Pt in place of one Ru atom 4.6 Å below the Ru(10-10) surface by rev-vdW-DF2 (remark: this method missed its lab check on pure metals) -> energy to replace one ruthenium atom with platinum using the elemental solids as reservoirs -0.06 eV
substitutional Zn at the Ti site 1.8 Å below the Si-terminated C54-TiSi₂(111) surface, lattice parameters a < b < c, Zn moves off the lattice site on relaxation by r2SCAN+rVV10 on rescaled rev-vdW-DF2 geometries (remark: the same calculation in rev-vdW-DF2 missed its lab check on pure metals; the clean surface is partly reconstructed) -> energy to replace one titanium atom with zinc using the elemental solids as reservoirs 2.68 eV, ΔE_seg (this site minus the equivalent site at 4.7 Å depth) -0.95 eV
Mo/Si-terminated tetragonal MoSi₂(110) with one Mo atom at 2.3 Å depth replaced by Ge by r2SCAN+rVV10 on rescaled rev-vdW-DF2 geometries (remark: the same calculation in rev-vdW-DF2 missed its lab check on pure metals; metastable, as a structure with a displaced host atom lies lower) -> energy to replace one molybdenum atom with germanium using the elemental solids as reservoirs 4.52 eV, ΔE_seg (this site minus the equivalent site at 4.6 Å depth) -0.98 eV
stepped Rh(211) with one Rh atom at a depth of 4.5 Å replaced by Ti by rev-vdW-DF2 (remark: this method missed its lab check on pure metals) -> energy to replace one rhodium atom with titanium using the elemental solids as reservoirs -2.25 eV
Ge substituting for one Ni atom at a depth of 0.3 Å in Ni/Si-terminated NiSi(111), b < a < c setting by r2SCAN+rVV10 on rescaled rev-vdW-DF2 geometries (remark: the same calculation in rev-vdW-DF2 missed its lab check on pure metals) -> substitution energy ΔE_sub (Ge source: solid Ge, Ni sink: bulk ferromagnetic Ni) 1.21 eV, ΔE_seg (this site minus the equivalent site at 4.0 Å depth) -1.92 eV
Ir(111) slab with a single P-for-Ir substitution at 2.2 Å depth by BEEF-vdW on rescaled rev-vdW-DF2 geometries (remark: the same calculation in rev-vdW-DF2 missed its lab check on pure metals) -> P-on-Ir defect formation energy E_f (chemical potentials: gas-phase PH₃ − 3/2 H₂ for P, elemental solid for Ir) 0.60 eV, ΔE_seg (this site minus the equivalent site at 4.4 Å depth) -0.52 eV